| crystal | symmetry | system | theory | strain-induced change in total energy [meV per atom] | mean in-plane stress (negative in compression) [GPa] |
|---|---|---|---|---|---|
| Li<sub>2</sub>CaGeO<sub>4</sub> (lithium calcium germanate) | I-42m, no. 121 | -1% biaxial strain in the (001) plane | DFT-PBE | 1.015 | -1.327 |